{"compound": "Mg2STe", "space_group": "#160", "method": "PET-OMat-S (machine-learned potential)", "relative energy E_rel (reference: P3m1 structure) [meV per atom]": 6.48}
{"compound": "AgGaS2", "space_group": "#166", "method": "HSE06", "remark": "doubtful: it includes the strain energy of another functional's geometry", "relative energy E_rel (reference: P3m1 structure) [meV per atom]": -6.97}
{"compound": "ZnHfN2", "space_group": "#122", "method": "LDA (VWN)", "remark": "doubtful: it includes the strain energy of another functional's geometry", "relative energy E_rel (reference: P3m1 structure) [meV per atom]": 115.1}
{"compound": "ZrSSe", "space_group": "P63mc", "method": "MS2", "remark": "doubtful: it includes the strain energy of another functional's geometry", "relative energy E_rel (reference: P3m1 structure) [meV per atom]": 2.62}
{"compound": "Zn2SeTe", "space_group": "R3m", "method": "r2SCAN+D4", "remark": "doubtful: it includes the strain energy of another functional's geometry", "relative energy E_rel (reference: P3m1 structure) [meV per atom]": -5.40}